First-principles data

CuPd3Pt2 (P4/mmm, no. 123), (110)-oriented surface, 7.8 Å film
functional: DFT-HSE06
work function: 5.29 eV